{"formula": "Rh2IrPt4Cu2", "sg": "I4mm", "xc": "DFT-PBEsol", "theoretical density [g cm⁻³]": 17.46, "DOS at the Fermi level [per eV per atom]": 1.27}